Simulation summary

MACE-MPA-0 (machine-learned potential) predicts that tetragonal Au3Rh3Mn2 in #115 has an isotropic shear modulus μ (Hill approximation) of 60.67 GPa, a Hill-averaged Young's modulus of 161.7 GPa, a c11 of 214.8 GPa, a c12 of 132.9 GPa, a c13 of 134.5 GPa and a c33 of 215.2 GPa.